Computed values

We ran r2SCAN+rVV10 on the (110) surface of zinc blende (F-43m) GaN (with water at a chemical potential of -1.5 eV from a free molecule's energy at 0 K, lowest termination found) (remark: not checked against measurements) and found that its water surface coverage is 5.2 H2O per nm². We ran r²SCAN on an O atom (bonded to 4 Zn; to 3 Zn without the defect; 3.49 Å from the defect) at interstitial H (charge -1; as a hydroxyl; nearest metals Zn at 2.5 Å, Zn at 2.7 Å, Zn at 2.8 Å, Zn at 2.8 Å and Ga at 3.0 Å) in non-crystalline In–Ga–Zn oxide with [In]:[Ga]:[Zn] = 1:1:4 (remark: not checked against measurements; a learned potential made the glass; metals trap two of the electrons, and in HSE06 such forms are almost never as stable as charge +1; without the cell's charged background, about 0.2 eV higher per unit of positive charge; with the core hole its sign may differ) and found that its O 1s binding energy shift in the initial-state approximation, relative to the O mean in the pristine film is -0.46 eV and its initial-state O 1s core-level shift (CLS) from the same atom's binding energy in the pristine structure is 0.16 eV. When an isolated Ta adatom on Nb(100) is calculated with RPBE (remark: the same calculation in r2SCAN+rVV10 missed its lab check on metal adatoms), the adatom adsorption energy, E_ads = E(slab+atom) − E(slab) − E(atom) is -6.794 eV. We ran LAK on r2SCAN geometries on a Ga atom (with a share of the trapped electrons; neighbours O at 1.85, 1.85 and 2.03 Å; nearest metal Ga at 2.49 Å; 1.55 Å from the defect) at an O vacancy holding one H (charge -1; as H on metal; the missing O was bonded to 2 Ga and 1 Zn; nearest metals Ga at 1.5 Å, Ga at 1.5 Å, Zn at 2.0 Å, Zn at 3.8 Å and In at 3.8 Å) in amorphous InGaZnO4 (remark: such values missed their lab check; a learned potential made the glass; metals trap two of the electrons, and in HSE06 such forms are almost never as stable as charge +1; the sign means little, as η is near 1) and found that its nuclear quadrupole coupling constant C_Q of ⁷¹Ga is 32.3 MHz and its EFG tensor asymmetry is 0.98. When the Fe_Al defect in wurtzite aluminium nitride (charge -1, spin 2, about Cs symmetry, nucleus: Fe with 4 N at 2.02 to 2.08 Å, part of the defect and with the most spin) is calculated with DD-PBE0 on HSE06 geometries, the Voronoi atomic spin population ρ is 3.611 electrons. We ran ωB97M-V//r2SCAN+rVV10 on Pt(MeCp)Me3 adsorbed on bare In0.5Ga0.5As(110) (molecularly adsorbed at 0.69 per nm²) (remark: the same calculation in r2SCAN+rVV10 missed its lab check; partly dissociated, with a bond stretched by over 18%; the alloy is an ordered stand-in) and found that its adsorption energy (negative if bound) is -0.81 eV. We ran HSE on missing O atom with F added, near the boundary of amorphous La2O3 on amorphous SiO2 (depth in a-La2O3 = 1.8 Å, relative to interface 1) (remark: one site in one model) and found that its integrated spin density in charge state +2 is 1 μ_B, its minimum bond length at the F atom (F–La bond), charge state +2 is 2.408 Å, its IAO atomic charge of F for the defect in charge state +2 is -0.51 e and its largest local magnetic moment by Hirshfeld analysis, on O, charge state +2 is 0.48 μ_B. When the reaction of NH3 with Si(OSiH3)3–OH (model compound for SiO2) that cleaves the Si–O linkage in aqueous solution (with 3 extra explicit water molecules and 1 M etchant, via an associative route) is calculated with ωB97M-V/SMD//B3LYP-D4 (remark: this method missed its lab check), the electronic energy of TS4 (Si–O bond cleavage) relative to the separated reactants is 24.3 kJ mol⁻¹ and the ΔEel(separated reactants → product complex) is 3.3 kJ mol⁻¹. We ran PBEsol ΔSCF on r2SCAN+rVV10 geometries on a Cl atom (bonded to W, and to 2 Rh of the surface; one of 2 alike) of intact adsorbed WCl5 on bare Rh(111) (coverage 1.01 per nm²) (remark: not checked against measurements; includes a rearrangement of the slab; may be in another magnetic state; at best metastable, as a reacted form is lower) and found that its BE(Cl 2p3/2) + Φ(adsorbate-free surface) − BE(Cl 2p3/2, Cl bonded to H in HCl gas) is -3.30 eV. We ran r²SCAN on Se on O's site in monoclinic ZrO2 (P21/c) (on the O site with 3 Zr neighbours at a mean 2.09 Å, net spin 0 μB at charge +4 and 1 μB at charge +3, in a metastable form at charge +4) (remark: it has rearranged away from the named sites; one charge is never the lowest (negative U); such values missed their lab check) and found that its emission linewidth at 0 K for electron capture by the +4 charge state is 0.50 eV. We ran r²SCAN on Ca on Hf's site next to a vacancy of O in monoclinic HfO2 (P21/c) (on the O site with 3 Hf neighbours at a mean 2.08 Å, net spin 1 μB at charge -1 and 0 μB at charge -2, in a metastable form at charge -2) (remark: such energies were too low in their lab check) and found that its vertical optical transition energy for electron ionization at q = -2 is 1.24 eV. We ran r²SCAN on Zn2SnO4 (P4122) with 12.5% of the Zn sites occupied by Hf (3.1×10²¹ cm⁻³) (neutral dopants periodically arranged on sites of symmetry 1 with 6-fold oxygen coordination, undoped lattice constants from r2SCAN, SOC omitted) (remark: not checked against measurements; another form is close in energy, and other methods may prefer it) and found that its calculated mean energy of the lowest impurity band in the gap above the valence band edge is 0.15 eV, its calculated lower band edge of the lowest impurity band inside the band gap above the valence-band top is 0.02 eV, its calculated top of the lowest impurity-derived gap band above Ev is 0.26 eV, its occupation of the lowest impurity band in the band gap is 100 %, its Hf site-projected fraction of the lowest impurity band in the gap is 1 % and its Hf-neighbor fraction of the lowest IB in the gap is 9 %.